DFT results

| Formula | System | Functional | Remark | Result |
|---|---|---|---|---|
| 2H-WSe$_{2}$ | nearest-neighbor H$_{i}$–Nb$_{W}$ pair, 2H polytype, at the measured lattice, charge 0, atom: Nb with 1 H at 1.98 Å, 6 Se at 2.55 to 2.59 Å and 2 W at 3.27 Å, part of the defect | r²SCAN | - | net Bader charge on Nb in the ground state 1.48 e |
| Ir(CH$_{2}$CHCH$_{2}$)$_{2}$* + H* → Ir(CH$_{2}$CHCH$_{2}$)* + CH$_{3}$CHCH$_{2}$* on Ir(100) | - | RPBE//rev-vdW-DF2 | only an estimate, as no saddle converged | E$_{a}$ relative to separately adsorbed reactants 1.37 eV |